Simulation summary

[r²SCAN] Sn₃S [#25]: volume = 27.1 Å³/atom
[PET-MAD-S 1.6 (machine-learned potential)] LaAgIn₅ [#123], -1.5% biaxial strain in the (001) plane: volume = 25.3 Å³/atom
[LAK] Mg2Sn2STe3 [P4mm]: volume = 29.9 Å³/atom
[PET-OMat-S (machine-learned potential)] W₃MoCu₂Co₁₀ [#123]: volume = 11.8 Å³/atom